Calculations on As2 Ba4 Br1 H1 (space group R3̄m, #166) (+1.5% biaxial strain in the (0001) plane) with SevenNet-0 (machine-learned potential) yield a lowest optical-branch frequency at the BZ center (negative for an imaginary mode) of 33.38 cm^-1.

Calculations on alpha-V2O5 (space group Pmmn) (-0.5% biaxial strain in the (001) plane) with DFT (r2SCAN) yield a lowest optical-branch frequency at the BZ center (negative for an imaginary mode) of 65.89 cm^-1, an ε_∞ (isotropic average) of 4.944 and a long-wavelength index of refraction (isotropic average) of 2.224. As measured, unstrained V2O5 (Pmmn) has an electronic permittivity of 4 and a refractive index of 2.42.

With DFT (PBEsol), we obtain for InGa3As2Sb2 (space group R3m) (-1.5% biaxial strain in the (11-20) plane) a lowest optical-branch frequency at the BZ center (negative for an imaginary mode) of 26.97 cm^-1.

Calculations on γ''-NbNi3 (space group I4/mmm) (+1% uniaxial strain along [110]) with HISS yield a lowest optical-branch frequency at the BZ center (negative for an imaginary mode) of 190.9 cm^-1.